Simulation summary

## Cs2NaWF6 (Fm-3m), neutral F vacancy, 30-atom cell, from the pure elements
r²SCAN+D3(BJ) results
E_f: 5.7 eV

## AgInP2Se6 (P-31c, #163)
HISS results
conduction-band effective mass: 0.23 mₑ

## Hf2Ti5N7 (R-3m, #166)
r²SCAN results
cell parameter a: 3.061 Å
unit-cell parameter c: 52.32 Å

## BiSbTe (Pnma, #62), Si_Sb center, substituted fraction x = 1/8
LDA results
calculated electronic gap between occupied and empty levels: 0.000 eV

## copper metagermanate (CuGeO3), isolated sheet
BLYP results
calculated electronic gap between occupied and empty levels: 0.296 eV

## FePt2Ni6 (C2/m), (100) surface, 7.7 Å film
PBEsol results
density of states within about 0.2 eV of the Fermi energy: 1.371 states/eV per atom
spin polarization near EF: -66.79 %
largest local magnetic moment (spin contribution): 2.837 μ_B

## CdSnSCl2 (Cmcm, #63), isolated sheet, 1 layer thick
rVV10 results
E_f: -0.9 eV per atom

## lutetium oxide bromide (LuOBr), Te_Br center in a sheet, x_Te = 25%
WC results
calculated electronic gap between occupied and empty levels: 0.000 eV

## Sr4Sb2N, thin (100)-oriented layer, about 10 Å thick, orientation given in the ordered crystal's axes, with bismuth in place of the outermost antimony
HSE06 results
calculated band gap: 0.0 eV

## Ba2CuO3 (Immm, #71), (100) facet, 3.8 Å thick
HSE06 results
remark: doubtful
density of states within about 0.2 eV of the Fermi energy: 0.183 states/eV per atom

## SrCuMnTe3 (P2_1/m, #11), (001) facet, 9.0 Å thick
r²SCAN results
γ_surf: 0.3 J/m²

## ordered GaP0.5As0.5 (P-4m2, #115), neutral Ga_As center, relative to the pure elements, supercell of 32 atoms
PET-OMat-S (machine-learned potential) results
E_f: 1.9 eV